TbBiNb2O8 (space group C2, no. 5)
functional: HSE
remark: 4f levels left out
calculated smallest direct gap: 4.28 eV

cubic perovskite AgMgF3 (space group Pm-3m, no. 221)
functional: HSE
clamped-ion dielectric permittivity ε(∞): 2.44
frequency of the lowest-lying optic mode at the zone centre: 62 1/cm
top of the phonon spectrum at Γ with the LO–TO correction applied: 572 1/cm

HgTaS2 (space group P63/mmc, no. 194)
functional: r2SCAN+rVV10
intermediate principal plasma energy normalized to the largest: 1

CaMgZnN2 (space group P3m1, no. 156)
functional: r²SCAN
high-frequency dielectric constant ε∞ (r2SCAN): 6.07

Ba3SrNb2O9 (space group P63/mmc, no. 194)
functional: HSE
calculated smallest direct gap: 4.96 eV

ordered AgTe1.5Se0.5 (space group P-3m1, no. 164)
functional: GGA-PBEsol
calculated density: 7.67 g/cc
DOS(EF): 0.45 per eV per atom

K2NaCl3 (space group Cmmm, no. 65)
functional: r²SCAN
cell volume per atom: 28.6 Å³/atom

Ti2TcPt (space group Fm-3m, no. 225)
functional: r²SCAN
cell volume per atom: 15.0 Å³/atom